{"formula": "CdBr3", "sg": "C2", "xc": "GGA-PBEsol", "lattice parameter a [Å]": 12.14, "length of lattice vector b [Å]": 6.286, "density ρ [g/cm3]": 4.094, "⟨dNN⟩ [Å]": 2.578, "angle β between the conventional lattice vectors a and c [°]": 123.3}
{"formula": "Mg2Pb3S5", "sg": "R-3m", "xc": "r²SCAN", "lattice parameter a [Å]": 3.979, "cell length c [Å]": 50.20, "density ρ [g/cm3]": 6.011, "⟨dNN⟩ [Å]": 2.811, "shortest S–X distance (X in the first shell) [Å]": 2.681, "longest S–X distance (X = first-shell neighbor) [Å]": 2.969}